First-principles data

crystal & system & functional & remark & result \\
\hline
Ru(0001) (clean surface) & reaction Ru(tmm)(CO)3 → Ru(tmm)(CO)3* (between the inhibitors; Ru(tmm)(CO)3 = tricarbonyl(trimethylenemethane)ruthenium) at a full inhibitor layer of benzaldehyde (bound by benzaldehyde → C7H5O* + ½ H2; 2.5 per nm²), less one molecule per cell,, slab cell with a surface area of 1.57 nm² & optB88-vdW//r²SCAN+rVV10 & not checked against measurements; the inhibitors move aside, over an unknown barrier; the top may be a constrained point on the way into the layer & saddle-point energy relative to the isolated reactants -0.35 eV; reaction barrier from the adsorbed state 0.52 eV \\
α-quartz silica & Cd atom occupying a Si lattice site, most favourable atomic arrangement for each defect charge & r²SCAN & not checked against measurements & charge-state -2 relaxation volume, Fermi level pinned to the valence band edge 22.1 Å3; ΔV_rel (q = -2, E_F = E_C) -7.7 Å3; linear strain dependence of the formation energy under in-plane biaxial tension on (001), defect charge -2, Fermi level pinned at the valence band edge -111 meV/%; strain sensitivity of the defect formation energy under [100] uniaxial tensile stress, signed minimum over orientations (q = -2, Fermi level at VBM) -72 meV/%; strain coefficient of the formation energy (tension positive) for uniaxial loading along [100] with free lateral relaxation, most positive over orientations, charge -2, Fermi level at E_V 6 meV/% \\
alpha-arsenic triselenide & Ge atom occupying a Se lattice site, 4e site, 2-fold As coordination, ⟨d⟩ = 2.43 Å & r²SCAN+rVV10 & - & closest germanium–arsenic distance, charge state -2 2.49 angstrom; Δr(Ge) from the lattice site, q = -2 0.61 angstrom \\
SiH₃F* dissociation to SiH₃* + F* at the (111) surface of rhodium & - & r²SCAN+rVV10//rev-vdW-DF2 & the same calculation in rev-vdW-DF2 missed its lab check; it probably has a faster way to split; only an estimate, as no saddle converged; the slab's lower magnetic state isn't used; a reactant or product has no intact minimum & E_TS relative to the gas-phase reactant -0.25 eV \\
Ru/Si-terminated RuSi(110) (CsCl structure) with one Si atom at a depth of 4.2 Å replaced by Ni & - & rev-vdW-DF2 & - & Ni height above the topmost atoms of the clean surface -4.25 angstrom; off-site relaxation distance of nickel 0.04 angstrom; shortest Ni–Ru distance 2.53 angstrom; shortest Ni–Si distance 2.86 angstrom; net charge on nickel (Bader partitioning) 0.09 e; largest host-lattice atomic displacement u_max 0.06 angstrom \\
HfF₄ (amorphous) & ligand transfer F* + Hhfac → hfac* + HF, which hands hfac to a top Hf atom (originally bonded to 6 F), A = 1.39 nm² per surface cell & r²SCAN+rVV10 & one site of one small amorphous model; the saddle may be that of another motion & O-Hf separation at the saddle point (bond formed in the reaction) 1.95 angstrom; H-F separation at the saddle point (bond formed in the reaction) 0.93 angstrom; hydrogen-oxygen distance in the transition-state geometry, for the bond that breaks 3.14 angstrom; fluorine-hafnium distance in the transition-state geometry, for the bond that breaks 2.34 angstrom; lower bound on the barrier's imaginary frequency along the reaction coordinate at the transition state 254 cm-1 \\
the reaction SiCl2F2* → SiCl2F* + F* on Si-terminated NiSi2(111) & - & r²SCAN+rVV10//rev-vdW-DF2 & not checked against measurements & reaction energy E_rxn, non-interacting separate adsorbates -0.80 eV \\
unsupported (010) nanosheet comprising 6 cationic layers of antipolar Pbca-HfO₂ & +3% biaxially strained bare slab, indexed to a 10.0 × 5.2 × 5.0 Å cell & r²SCAN+rVV10 & not checked against measurements & effective coordination number (ECN) in cation layer 1 from the surface, top and bottom averaged 4.9; effective coordination number (ECN) in cation layer 2 from the surface, top and bottom averaged 6.5; effective coordination number (ECN) in cation layer 3 from the surface, top and bottom averaged 6.7 \\
reaction NH₃* + I* → NH₂* + HI* on the Cu(111) surface & - & rev-vdW-DF2 & not checked against measurements & reaction energy E_rxn, non-interacting separate adsorbates 2.14 eV \\
an isolated pair of neutral Ar and Lu atoms & lowest electronic state found, relative to the separate atoms & scalar-relativistic LDA & not checked against measurements & interatomic potential at 1.3 Å 40.66 eV; interatomic potential at 1.4 Å 27.86 eV; interatomic potential at 1.5 Å 19.12 eV; interatomic potential at 1.6 Å 13.09 eV; interatomic potential at 1.8 Å 6.055 eV; interatomic potential at 2 Å 2.776 eV \\
amorphous InGaZnO_x (In/Ga/Zn molar ratio 10/1/1) & H atom (of a hydroxyl; nearest O at 0.976 and 1.89 Å; its O has Ga at 1.89 Å (which has 5 O), In at 2.18 Å (5 O)) at interstitial H (charge -1; as a hydroxyl; nearest metals Zn at 2.3 Å, Ga at 2.4 Å, In at 2.6 Å, In at 2.6 Å and In at 2.9 Å) & r²SCAN & such values missed their lab check, which had only other elements; a learned potential made the glass; it may ionize in a larger cell; metals trap two of the electrons, and in HSE06 such forms are almost never as stable as charge +1; includes a lasting rearrangement of the glass & ²H quadrupole coupling constant C_Q 0.258 MHz; electric-field-gradient (EFG) asymmetry η 0.09 \\
MoO₂(NH₂)Br₂* → MoO₂(HBr)(NH)Br* on the Mo/N-terminated β-Mo₂N(001) surface & - & rev-vdW-DF2 & this method puts whole depositions too far uphill & reaction energy E_rxn, non-interacting separate adsorbates 1.57 eV \\